With r2SCAN on HSE06 geometries, we obtain for Fe_Al in α-alumina (#167) (charge 0, spin 5/2, about C3 symmetry) a total spin-up minus spin-down population of the Al atoms of 0.03 electrons, a total spin-up minus spin-down population of the Fe atoms of 4.17 electrons and a total spin-up minus spin-down population of the O atoms of 0.80 electrons.